## NbP (I41md), free-standing 0.66 nm thick (112) film, 6 atomic layers, unlike faces with the top one Nb-terminated, with 3.4 N atoms/nm² adsorbed in an ordered layer on the top face
PBEsol + non-self-consistent spin-orbit coupling on rescaled r2SCAN geometries results
remark: functionals differ widely on its moments
density of states at the Fermi level (per atom of the conductor): 0.622 states/(eV atom)